First-principles data

formula & space group & system & theory & long-wave refractive index by independent particles on HSE06's bands & long-wave birefringence by independent particles on HSE06's bands \\
\hline
RuSi15C16 & Cm & wavelength: 450 & HSE06 with independent particles, at long wavelengths & 2.66 & 0.021 \\